Simulation summary

r²SCAN+rVV10 predicts that EtOH adsorbed on Si(100)-(2×1), with one Br on each dimer atom (associative (non-dissociative) adsorption at 0.85 nm⁻²) has a shortest nonbonded H···Br distance between adsorbate H and surface Br of 2.83 angstrom.